compound & symmetry & system & method & ionization potential [eV] \\
\hline
(101) MgS2O7 surface & #2 & terminated by 2 O over SO2, from the bulk band edges & DFT (r2SCAN) & 9.3 \\
(110) ordered Hg0.125Cd0.875Te surface & #216 & terminated by Cd4Te4 over HgCd3Te4, from the bulk band edges & r2SCAN+rVV10 & 5.4 \\
(10-11) corundum-type Mg4Nb2O9 surface & - & terminated by O (out of 3 O) over Mg (out of Mg2Nb), O (out of 3 O), 2 O (out of 3 O), MgNb (out of Mg2Nb), 2 O (out of 3 O) and Mg2Nb, from the bulk band edges & hybrid DFT (HSE06) & 7.8 \\
(01-12) huntite-type CeSc3(BO3)4 surface & - & terminated by half a plane of O over ScB, half a plane of O and O, from the bulk band edges & r2SCAN+U & 4.6 \\
(110) melilite Sr2CoSi2O7 surface & - & terminated by Sr over 2 O, from the bulk band edges & r2SCAN+U & 4.2 \\
(10-10) Mg3ReH7 surface & #194 & terminated by Mg2H3 over 4 H, from the bulk band edges & hybrid DFT (HSE06) & 4.8 \\
(001) GdPS surface & #62 & terminated by S over S and Gd, from the bulk band edges & DFT (r2SCAN) & 5.6 \\
Ca11Si4O18S & I4/mmm & (101) surface, ending in CaS over Ca, from the bulk band edges & hybrid DFT (HSE06) & 5.3 \\
(100) ordered Mg0.25Cd0.75Te surface & #38 & terminated by MgCdTe2 over Cd2Te2, from the bulk band edges & r2SCAN+rVV10 & 5.6 \\
(011) La11Y5O24 surface & #5 & terminated by 3 O over 3 O and O, from the bulk band edges & hybrid DFT (HSE06) & 6.0 \\
(10-17) ordered Sr0.5Ca0.5Se0.5S0.5 surface & #160 & terminated by half a plane of Ca over S, from the bulk band edges & hybrid DFT (HSE06) & 4.8 \\
(001) BaSb2B4O12 surface & #15 & terminated by half a plane of Sb over O, from the bulk band edges & DFT (r2SCAN) & 7.2 \\
(100) RbVO2(SeO4)·3H2O surface & #4 & terminated by H over O and O, from the bulk band edges & hybrid DFT (HSE06) & 8.1 \\
AgBiFe2O6(O2) & #1 & (111) slab, terminated by O over O and FeO, from the bulk band edges & DFT (r2SCAN) & 6.0 \\
(10-10) KLiBeF4 surface & #173 & terminated by F over 2 K, from the bulk band edges & hybrid DFT (HSE06) & 9.1 \\
(211) zinc-blende BeSe surface & #216 & terminated by half a plane of BeSe over BeSe, from the bulk band edges & hybrid DFT (HSE06) & 6.2 \\